{"formula": "La3Ru2Sn3", "sg": "C2/m", "xc": "r²SCAN", "net magnetic moment μ [μ_B/atom]": 0.00}
{"formula": "LiGa(BO3)(OH)·H2O", "sg": "Cc", "xc": "r²SCAN+rVV10", "net magnetic moment μ [μ_B/atom]": 0.00}
{"formula": "Ba8GeO24Zn15", "sg": "Fmm2", "xc": "r²SCANh", "net magnetic moment μ [μ_B/atom]": 0.00}
{"formula": "ordered Mg0.4Cd0.2Zn0.4Se", "sg": "Imm2", "xc": "r²SCANh", "net magnetic moment μ [μ_B/atom]": 0.00}
{"formula": "Cd4GeSe6", "sg": "Cc", "xc": "r²SCAN+rVV10", "net magnetic moment μ [μ_B/atom]": 0.00}
{"formula": "Au3Pd4Zn", "sg": "I4/mmm", "xc": "r²SCAN", "net magnetic moment μ [μ_B/atom]": 0.00}
{"formula": "Cu2HgSeSnTe3", "sg": "Cm", "xc": "r²SCAN", "net magnetic moment μ [μ_B/atom]": 0.00}
{"formula": "Au2Sr", "sg": "Imma", "xc": "DFT-LDA", "net magnetic moment μ [μ_B/atom]": 0.00}
{"formula": "MoO6TeZn", "sg": "P21212", "xc": "r²SCAN+rVV10", "net magnetic moment μ [μ_B/atom]": 0.00}
{"formula": "F48In8P7Ru", "sg": "P-1", "xc": "r²SCAN", "remark": "the magnetic order is undecided", "net magnetic moment μ [μ_B/atom]": 0.05}
{"formula": "Rh7Sc", "sg": "Fm-3m", "xc": "r²SCAN", "net magnetic moment μ [μ_B/atom]": 0.00}
{"formula": "CuSb3Ti2", "sg": "P-4m2", "xc": "r²SCAN", "remark": "the magnetic order is undecided", "net magnetic moment μ [μ_B/atom]": 0.07}
{"formula": "ordered ZnSn0.5Ge0.5P2", "sg": "I-4", "xc": "r²SCAN+rVV10", "net magnetic moment μ [μ_B/atom]": 0.00}
{"formula": "Bi3GaO6", "sg": "Cmc21", "xc": "HSE", "net magnetic moment μ [μ_B/atom]": 0.00}
{"formula": "CrFeO6Y2", "sg": "P21/c", "xc": "r²SCAN+U", "net magnetic moment μ [μ_B/atom]": 0.20}
{"formula": "LiRh3Zn4", "sg": "I4/mmm", "xc": "r²SCAN", "net magnetic moment μ [μ_B/atom]": 0.00}
{"formula": "Fe3Ni8", "sg": "C2/m", "xc": "r²SCAN", "net magnetic moment μ [μ_B/atom]": 1.31}
{"formula": "Ac2O6Ru", "sg": "P21/c", "xc": "r²SCAN", "remark": "the magnetic order is undecided", "net magnetic moment μ [μ_B/atom]": 0.22}
{"formula": "GeNb2", "sg": "I4/mcm", "xc": "r²SCAN", "net magnetic moment μ [μ_B/atom]": 0.00}
{"formula": "tetragonal BaMoO4", "xc": "r²SCAN+U", "net magnetic moment μ [μ_B/atom]": 0.00}
{"formula": "Cs4I5In", "sg": "I4", "xc": "r²SCAN+rVV10", "net magnetic moment μ [μ_B/atom]": 0.00}
{"formula": "GePd5Tb", "sg": "P4/mmm", "xc": "GGA-PBEsol", "remark": "4f moments left out", "net magnetic moment μ [μ_B/atom]": 0.00}
{"formula": "ZnMnO3", "sg": "R-3", "xc": "r²SCAN", "remark": "the magnetic order is undecided", "net magnetic moment μ [μ_B/atom]": 0.60}
{"formula": "ordered In0.875Al0.125Sb", "sg": "F-43m", "xc": "r²SCAN", "net magnetic moment μ [μ_B/atom]": 0.00}